{"formula": "1T-TiSe2", "case": "biaxially strained by +1% in the (0001) plane", "xc": "rev-vdW-DF2", "remark": "without LO-TO splitting", "ω_max(Γ) [cm-1]": 292}
{"formula": "Pt3Al3BC", "sg": "Amm2, #38", "xc": "PET-OMat-S (machine-learned potential)", "lowest optical-branch frequency at the BZ center (negative for an imaginary mode) [cm-1]": 13.79}
{"formula": "beta-HgS", "sg": "F-43m", "experiment": "a = 5.85 Å (zincblende, 300 K)", "xc": "PBEsol", "⟨dNN⟩ [angstrom]": 2.550, "a [angstrom]": 5.889, "average of the 4 shortest interatomic distances from the S site [angstrom]": 2.550}
{"formula": "GeSb2S4", "sg": "R3m", "xc": "LDA", "volume [Å³ per atom]": 21.7}
{"formula": "calcium chromium iron oxide (Ca3CrFeO6)", "sg": "R-3c, #167", "xc": "PBE+U", "a [angstrom]": 9.278, "unit cell dimension c [angstrom]": 10.66}
{"formula": "calcium titanium vanadium oxide (Ca2TiVO6)", "sg": "P4/mmm, #123", "xc": "HSE06", "remark": "doubtful", "net magnetization [μ_B/atom]": 0.10}
{"formula": "SiO2", "sg": "I4_1/amd, #141", "case": "ε_[100] = -2.4%, uniaxial", "experiment": "unstrained SiO2 (amorphous, fused quartz): density 2200 kg/m³ (298 K)", "xc": "PBE", "unit cell dimension c [angstrom]": 8.614, "calculated density [g/cm³]": 3.807, "⟨dNN⟩ [angstrom]": 1.765, "minimum first-shell distance around Si [angstrom]": 1.762, "distance from silicon to the furthest atom in its first coordination sphere [angstrom]": 1.804, "mean transverse normal strain [%]": 0.635}
{"formula": "ordered Sn0.5Si1.5GeC", "sg": "Pmm2, #25", "case": "biaxially strained by +0.8% in the (001) plane", "xc": "r²SCAN", "mean density of states in a window of roughly ±0.2 eV centred on EF [states/eV per atom]": 0.252, "mean biaxial stress (tension positive) [GPa]": 0.928}
{"formula": "Mn-Fe-Co compound MnFe2Co", "sg": "R-3m, #166", "case": "ε_[11-20] = +1%, uniaxial", "xc": "PBE", "remark": "doubtful", "unit cell dimension c [angstrom]": 24.43, "calculated density [g/cm³]": 8.491, "⟨dNN⟩ [angstrom]": 2.489, "minimum first-shell distance around Co [angstrom]": 2.492, "distance from cobalt to the furthest atom in its first coordination sphere [angstrom]": 2.519, "mean transverse normal strain [%]": -0.257}
{"formula": "aluminum zirconium carbide (Al4Zr2C5)", "sg": "R-3m, #166", "case": "biaxially strained by -1.5% in the (0001) plane", "xc": "PET-MAD-S 1.6 (machine-learned potential)", "strain energy [meV per atom]": 7.914, "mean biaxial stress (tension positive) [GPa]": -7.199}
{"formula": "3C-SiC", "sg": "F-43m, #216", "case": "ε_[001] = -1.2%, uniaxial", "experiment": "unstrained SiC (zincblende, F-43m): electron mass 0.31 m_e", "xc": "GFN1-xTB (tight binding)", "effective mass of electrons [m_0]": 0.43}
{"formula": "silver lithium copper telluride (AgLiCu2Te2)", "sg": "P-3m1, #164", "xc": "PBE", "lowest optical-branch frequency at the BZ center (negative for an imaginary mode) [cm-1]": 39.26}
{"formula": "L12 Fe3Ni", "sg": "Pm-3m", "xc": "PBE", "net magnetization [μ_B/atom]": 2.07}
{"formula": "SrTiO3", "sg": "R3m", "case": "on the lattice of BaTiO3", "xc": "PET-OMAD-S (machine-learned potential)", "C11 [GPa]": 197.8, "C12 [GPa]": 50.43, "C13 [GPa]": 18.93, "C33 [GPa]": 150.1, "C44 [GPa]": 2.11}
{"formula": "beryllium bismuth chloride (Be2BiCl)", "sg": "P3m1, #156", "xc": "HSE06", "theoretical bandgap energy [eV]": 0.00}
{"formula": "ordered Cd0.75Zn0.25Se", "sg": "Pmc2_1, #26", "xc": "HSE06@PBE", "theoretical bandgap energy [eV]": 1.56}